PdPtSe2O6 [P-1] by rSCAN -> mean electron mass 1.51 m_e
NiAs-type magnesium telluride, biaxial ε_∥ = +4.5%, (0001) plane by HSE06 -> mean electron mass 0.27 m_e
Ba5BiAsO2 [Cm], on the lattice of Ba5BiSbO2 by PBEsol (remark: doubtful) -> mean electron mass 0.19 m_e
MgPbP2 [I-42d], uniaxial strain ∥ [001]: +2.4%, transverse dimensions constant by GAM -> mean electron mass 0.08 m_e
ordered Ga1.5Al1.5P2N [P3m1] by r2SCAN -> mean electron mass 0.19 m_e
barium fluoride [P63/mmc], pressurized to 16 GPa by EV93 -> mean electron mass 0.57 m_e
Ga2P2SnO8 [P-3] by r2SCAN+rVV10 -> mean electron mass 1.21 m_e
Cu3TaS3Te [R3m] by HSE06 -> mean electron mass 1.10 m_e
CaPAsO6 [P312], in the unit cell of CaSbAsO6 by revTPSS -> mean electron mass 0.45 m_e
AgTaO3 [Pm-3m] by r2SCAN -> mean electron mass 0.36 m_e
Al2Se5 [C2/m], pressurized to 4.5 GPa by r2SCAN+rVV10 -> mean electron mass 0.25 m_e
AgAlO2 [P63/mmc] by MS2 -> mean electron mass 0.48 m_e